1. SnTeSe4 (C2/m): r2SCAN+rVV10 electron affinity of the monolayer 5.15 eV, monolayer thickness between outermost atomic centers 3.28 Å, center-to-center distance between adjacent layers in the bulk 6.25 Å, shortest distance between atoms in adjacent layers 3.74 Å
2. ZrSe2I2 (C2/m, #12): r2SCAN+rVV10 electron affinity of the monolayer 4.43 eV, monolayer thickness between outermost atomic centers 4.29 Å, center-to-center distance between adjacent layers in the bulk 7.01 Å, shortest distance between atoms in adjacent layers 3.91 Å
3. Au3F8 (P21/c, #14): r2SCAN+rVV10 electron affinity of the monolayer 6.91 eV, net magnetisation M of the isolated layer 1 μB per formula unit, monolayer thickness between outermost atomic centers 2.60 Å, center-to-center distance between adjacent layers in the bulk 3.79 Å, shortest distance between atoms in adjacent layers 2.62 Å
4. Mg3HgBr8 (R-3m): r2SCAN+rVV10 electron affinity of the monolayer 4.70 eV, monolayer thickness between outermost atomic centers 3.08 Å, single-layer strain on separation from the parent crystal 0.0 %, center-to-center distance between adjacent layers in the bulk 6.29 Å, shortest distance between atoms in adjacent layers 3.87 Å
5. La2Te5O13 (P-1, #2): r2SCAN+rVV10 electron affinity of the monolayer 2.33 eV, monolayer thickness between outermost atomic centers 11.10 Å, center-to-center distance between adjacent layers in the bulk 10.66 Å, shortest distance between atoms in adjacent layers 2.95 Å
6. PbO (Cmce, #64): r2SCAN+rVV10 electron affinity of the monolayer 2.16 eV, monolayer thickness between outermost atomic centers 2.77 Å, center-to-center distance between adjacent layers in the bulk 6.03 Å, shortest distance between atoms in adjacent layers 3.85 Å
7. Fe2(C2O4)(HPO4)2·2H2O (P-1): r2SCAN+U+rVV10 electron affinity of the monolayer 4.33 eV, monolayer thickness between outermost atomic centers 5.26 Å, center-to-center distance between adjacent layers in the bulk 5.61 Å, shortest distance between atoms in adjacent layers 1.67 Å
8. MnGe2I6 (P-31m): r2SCAN+U+rVV10 electron affinity of the monolayer 3.29 eV, net magnetisation M of the isolated layer 5 μB per formula unit, monolayer thickness between outermost atomic centers 3.43 Å, single-layer strain on separation from the parent crystal 0.0 %, center-to-center distance between adjacent layers in the bulk 6.87 Å, shortest distance between atoms in adjacent layers 4.18 Å
9. La2SnBr8 (C2/m): r2SCAN+rVV10 electron affinity of the monolayer 3.66 eV, monolayer thickness between outermost atomic centers 4.33 Å, center-to-center distance between adjacent layers in the bulk 6.33 Å, shortest distance between atoms in adjacent layers 3.80 Å
10. Sr2Bi2S5 (P-3m1, #164): r2SCAN+rVV10 electron affinity of the monolayer 5.02 eV, monolayer thickness between outermost atomic centers 13.53 Å, single-layer strain on separation from the parent crystal -0.2 %, center-to-center distance between adjacent layers in the bulk 16.23 Å, shortest distance between atoms in adjacent layers 3.63 Å
11. SbF3 (P4/nmm, #129): r2SCAN+rVV10 electron affinity of the monolayer 2.69 eV, monolayer thickness between outermost atomic centers 3.11 Å, single-layer strain on separation from the parent crystal -0.2 %, center-to-center distance between adjacent layers in the bulk 4.98 Å, shortest distance between atoms in adjacent layers 3.08 Å
12. Sb2SeS2 (R-3m): r2SCAN+rVV10 electron affinity of the monolayer 5.05 eV, monolayer thickness between outermost atomic centers 6.67 Å, single-layer strain on separation from the parent crystal -0.3 %, center-to-center distance between adjacent layers in the bulk 9.43 Å, shortest distance between atoms in adjacent layers 3.59 Å